DFT results

With r2SCAN+rVV10, we obtain for C15 Pt2Ca [Fd-3m] (face: (1 1 1), rich: Pt) a surface formation energy of the most stable termination of the (111) facet at the upper limit of the platinum chemical potential of 1.39 J m-2.